First-principles data

r2SCAN ΔSCF on r2SCAN+rVV10 geometries predicts that a Hf atom (in Cl3Hf; bonded to 3 Cl, and to 2 O of the surface) of reacted HfCl4 (split into Cl3HHfO (with OH from the slab, on O) and Cl (on Ge)) on Ge(100)-(2×1), with one OH and one H on each dimer, and every OH on the same side of the row (coverage 0.78 per nm²) (remark: not checked against measurements; other products may be lower; less sure, as electrons probably drifted into a level that the hole pulls down; less sure for a transition metal in a compound) has a Hf 4f7/2 core-level shift with respect to Hf bound to 4 Cl atoms in gaseous HfCl4 of -2.52 eV and a final-state term of ΔBE(Hf 4f7/2) vs. gas-phase HfCl4 (reference Hf bonded to 4 Cl) of -1.30 eV.